amorphous In-Ga-Zn oxide (In:Ga:Zn = 1:2:1), O atom (bonded to 3 Ga and 1 Zn; 2.64 Å from the defect) at an O vacancy holding one H (charge +1; as H on metal; the missing O was bonded to 3 Ga; nearest metals Ga at 1.9 Å, Ga at 2.3 Å, Ga at 2.3 Å, Zn at 2.5 Å and Ga at 3.4 Å) by DFT (r2SCAN) (remark: such values missed their lab check; a learned potential made the glass) → ¹⁷O C_Q 3.52 MHz, electric field gradient asymmetry parameter 0.30
amorphous HfO2 between Ti3AlC(001) electrodes, Al atom (bonded to 1 O at 2.01 Å and 8 Ti at 2.74 to 3.12 Å; in the electrode's outer plane) in a stack by LAK ΔSCF on r2SCAN geometries (remark: atoms' shifts narrowly missed their lab check; one small model of the interface; the stack's own moments are left out) → Al 2p BE (vs. EF, calibrated to one measured line) 72.56 eV
m-HfO₂(1̄11) fluorinated to 18.3 F per nm², ligand transfer F* + AlCl(CH3)2 → CH3* + AlFCl(CH3), which hands CH3 to a top Hf atom (originally bonded to 5 F and 3 O; already with 1 CH3 in place of as many F), simulation cell with a 1.31 nm² cross-section parallel to the surface by ωB97M-V//r2SCAN+rVV10 (remark: not checked against measurements; a surface atom is also pulled from its site; the starting surface has a lower form; the surface is metastable, as it has a lower form) → energy change from the separated reactants to the products as adsorbed, desorption not included -0.98 eV
IGZO (space group #10), interstitial Ga (Gaᵢ), Ga and Zn ordered in rows, charge +2, spin 1/2, about Cs symmetry, nucleus: In with 4 O at 2.07 to 2.12 Å, 2 Ga at 2.47 to 2.92 Å and 2 Zn at 2.89 Å, part of the defect and with the most spin by hybrid DFT (HSE06) (remark: this charge is never the stable one) → indium-115 quadrupole coupling constant eQV_zz/h -150 MHz, asymmetry parameter η 0.18, net spin within the atom's Voronoi cell 0.210 electrons, local s-channel spin population (PAW-sphere projection) 0.126 electrons, spin-up minus spin-down p occupation in the atom's PAW sphere 0.060 electrons, atomic d spin population ρd (PAW sphere) 0.016 electrons
the gas-phase oxidative addition RhCp + HCl → RhHCpCl by ωB97M-V//ωB97X-D3(BJ) (remark: this method missed its lab check on transition metals' reaction enthalpies) → ΔrH(298 K) -170.3 kJ/mol, ΔGr at 1 bar and 100 °C -119.2 kJ/mol, ΔGr at 1 bar and 200 °C -105.0 kJ/mol, ΔGr at 1 bar and 300 °C -90.7 kJ/mol, ΔGr at 1 bar and 400 °C -76.4 kJ/mol
alpha-Al2O3 (space group R-3c), Y on Al's site next to a vacancy of Al, in the lowest form on its migration path by DFT (r2SCAN) (remark: a rival form or path lies close; not checked against measurements) → lowest eigenvalue of the elastic dipole tensor in charge state -3, with the Fermi level at the VBM (positive for lattice expansion) 1.5 eV, middle of the three eigenvalues of the elastic dipole P, charge state q = -3, Fermi level pinned at the VBM, P > 0 for expansion 41.7 eV, largest elastic dipole eigenvalue at charge -3, Fermi energy at the valence-band maximum (positive if the lattice expands) 41.7 eV
niobium solute at the Σ5 (210)[001] coincidence-site-lattice symmetric tilt boundary in bcc molybdenum, optimal segregation site, A = 0.89 nm² per solute atom by DFT (r2SCAN) → r_min(Nb–Mo) measured from the solute 2.75 Å, Bader charge of the Nb solute 0.75 e, Voronoi atomic volume of segregated Nb 18.5 Å3
amorphous TiO₂ with 4.1×10¹⁴ OH/cm², reaction MoCl5 → MoCl4* + Cl* at a full inhibitor layer of 3-hexyne (bound by hexyne + H* → C6H11*; 2.7 per nm²), cell footprint 1.46 nm² by r2SCAN+rVV10 (remark: not checked against measurements; from a constrained structure, not a true saddle; one patch of a glass that a learned potential made) → TS energy relative to separated reactants -0.25 eV, activation energy Ea referenced to the adsorbed state 0.74 eV, transition-state energy difference between the inhibited and uninhibited surfaces (inhibited − uninhibited, each at its best site) 1.16 eV
isolated neutral K–Ga diatomic system, unrestricted formalism, lowest electronic state obtained by scalar-relativistic MP2 (remark: unlike r2SCAN's) → number of unpaired electrons (nα − nβ) at r = 0.3 Å 0.00
amorphous Ga2O3, O atom (bonded to 4 Ga at 1.84 to 2.15 Å), defect-free, quenched sample 1 by HSE06 on r2SCAN geometries (remark: such values missed their lab check; a learned potential made the glass; the sign means little, as η is near 1) → ¹⁷O C_Q 2.76 MHz
C dangling bond (backed by three Si) with N in place of the C near the interface of Al2O3 on 4H-SiC(0001), 1.1 Å deep in 4H-SiC, interface 2, C-face (0001̄) 4H-SiC/Al₂O₃ by hybrid DFT (HSE06) (remark: one site in one model; shallow levels aren't counted) → stable charge state q for all Fermi levels in the 4H-SiC gap 0.00 e
titanium disilicide (space group #180), glide on (011̄0) with slip vector 1/3[21̄1̄0], glide plane in the 0.66 Å interlayer gap by PBEsol on r2SCAN geometries (remark: not checked against measurements) → unstable stacking energy, atoms relaxed only perpendicular to the fault plane 2320 mJ/m²
3-layer stack of α-In2Se3 (fourfold side down) in AbBcA CbBaC AbBcA stacking, atomic planes listed from the bottom, A/B/C for anions and a/b/c for cations by optB86b-vdW (remark: not checked against measurements; rough, as the gap is nearly or fully closed) → ⟨φ⟩_2 − ⟨φ⟩_1 (layer averages of the electrostatic potential at the atoms, numbered from the lowest layer) -662.7 mV, ⟨φ⟩_3 − ⟨φ⟩_2 (layer averages of the electrostatic potential at the atoms, numbered from the lowest layer) -622.1 mV
F(ads) on NiSi(111), Ni/Si-terminated by optB88-vdW//rev-vdW-DF2 (remark: the same calculation in rev-vdW-DF2 missed its lab check) → adsorption energy E_ads (negative = bound) -5.64 eV, formation energy with HF(g) and H₂(g) as reference states -1.84 eV
monoclinic zirconia, substitutional Cl impurity at the O site (ClO), most stable configuration of each charge state by hybrid DFT (HSE06) (remark: the supercell may bias an open shell's anisotropy; not checked against measurements) → ε(0/-1) − E_VBM at ΔV/V = -1.5% (hydrostatic) 5.160 eV, ε(0/-1) − E_VBM at ΔV/V = +1.5% (hydrostatic) 5.116 eV, Fermi level above EV at which the stable charge state changes between 0 and -1, with -2% biaxial strain in the (001) plane 5.295 eV, Fermi level above EV at which the stable charge state changes between 0 and -1, with +2% biaxial strain in the (001) plane 5.008 eV, thermodynamic transition level ε(0/-1) relative to the valence band maximum, uniaxial stress along [100] giving -1% strain 5.166 eV, thermodynamic transition level ε(0/-1) relative to the valence band maximum, uniaxial stress along [100] giving +1% strain 5.089 eV
nitrided SiO2 on the polar faces of 4H-SiC, Si atom (bonded to 2 O at 1.58 Å and 1 N at 1.67 Å; 1.8 Å from the defect's centre; 2.4 Å into the amorphous SiO2 from the interface at the Si face (0001) of 4H-SiC) at an O vacancy (charge +2; 3.0 Å into the amorphous SiO2 from the interface at the Si face (0001) of 4H-SiC) in a stack by hybrid DFT (HSE06) (remark: one small model of the interface) → ground-state Si partial charge from intrinsic atomic orbitals 1.75 e